Computed values

## AgO4I [I-42m], +1% biaxial strain in the (001) plane
HSE06 results
theoretical smallest direct gap: 2.313 eV